{"formula": "tetragonal RuPt₁₂Pd₃", "sg": "P4/mmm", "case": "Ag_Pt (site 4 of 5), 1 in 24", "xc": "r²SCAN", "substitution energy [eV]": 0.41}
{"formula": "Ti4MnSe8", "sg": "R-3m", "case": "Sn substituting for Ti (site 2 of 2), 1 in 16", "xc": "LDA", "remark": "doubtful: it includes the strain energy of another functional's geometry", "substitution energy [eV]": 3.10}